Computed values

At the DFT (PBEsol) level, the (100) facet of ZnHg2Cd2Se5 [I-4m2] (film thickness 6.4 Å) shows an electron affinity of 4.4 eV.
According to DFT (r2SCAN), Se_{Cl} in In4ClI3 [Cmmm] (sublattice concentration 1/4) has a lattice constant a of 9.476 Å, a lattice constant b of 13.62 Å, a lattice constant c of 4.829 Å, a mean distance from the doped site to its 6 nearest neighbours of 3.066 Å and a change in volume per atom of -2.340 %.
According to r2SCAN+D3(BJ), Pd_{Cu} (site 1 of 2) in InCu6Ag [P-6m2] (sublattice concentration 1/18) (remark: doubtful) has a substitution energy of -0.6 eV.
According to DFT-LDA, the (110) facet of Cu4MnSc5 [P4/mmm] (film thickness 6.7 Å) has a work function of 3.6 eV.
According to sX-LDA, Cd_{Ca}⁰ in CaH2CdO2Cl2 [P3m1] (periodic cell with 32 atoms) has a computed widest gap near the Fermi level of 4.128 eV and a computed gap between filled and empty levels of 4.128 eV.
According to DFT (r2SCAN), Si_{Al} (next to 8 Al and 4 Rh) in Al5Rh2 [P63/mmc] (sublattice concentration 1/20) has a lattice constant a of 7.899 Å, a lattice constant c of 7.798 Å, a mean distance from the doped site to its 12 nearest neighbours of 2.767 Å and a change in volume per atom of -0.350 %.
At the DSH level, Li_{Si} (site 2 of 2) in kyanite (Al2SiO5) (sublattice concentration 1/8) shows a computed gap between filled and empty levels of 4.668 eV, a net spin moment of the cell of 3 μB and a largest spin moment on one atom of 0.823 μB.
According to mBEEF, the (100) surface of BaRu2O6 [Pbam] (9.0 Å film) has a computed band gap of 0.0 eV.
At the DFT (r2SCAN) level, Hg substituting for Al in ZnGa8Al2 [Cmmm] (1 in 6) shows a density of states within about 0.4 eV of the Fermi level of 0.351 states/eV per atom.
According to DFT (r2SCAN), a neutral V vacancy (site 3 of 3) in HfV3Al2C2 [P3m1] (32-atom cell) has a mean outward shift of the defect site's first shell of neighbours of 0.045 Å and a largest shift of a host atom of 0.074 Å.
At the hybrid DFT (HSE06) level, a neutral Sn vacancy (4-fold site) in BaSn4Sb2 [R-3m] (28-atom cell) (remark: doubtful) shows a density of states within about 0.4 eV of the Fermi level of 0.328 states/eV per atom.
According to DFT (PBEsol), Zn_{Cu} in CuCo4Ti [F-43m] (sublattice concentration 1/4) has a substitution energy of -0.6 eV.
At the DFT (r2SCAN) level, Sr6Te5Se [C2/m] shows an energy of formation of -2.1 eV/atom.
According to PBE0@PBE, a 2D sheet of tetragonal BiOCl [P4/nmm] (N = 2 layers) has an electron affinity of 4.2 eV.
According to DFT (r2SCAN), Cu_{P}⁰ (site 1 of 3) in Cu3AgSr2P4 [P-4m2] (30-atom host supercell, chemical potentials taken from the elemental phases) has a defect formation energy of 0.3 eV.
At the optB88-vdW level, the (11-20) facet of MoZnN2 [P63mc] (film thickness 7.2 Å) shows an electron affinity of 4.3 eV.